DFT results

crystal; space group; system; functional; result
Pt2PdSe6; P-31m; +2.25% shear strain between [11-20] and [1-100]; rVV10; "density of states within about 0.2 eV of the Fermi energy 0.286 states/eV per atom; strain-induced change in total energy 1.607 meV/atom; shear stress 1.059 GPa"
La₄Cu₄O₄SSe₃; P4mm, #99; -; r2SCAN; average volume per atom 18 Å³ per atom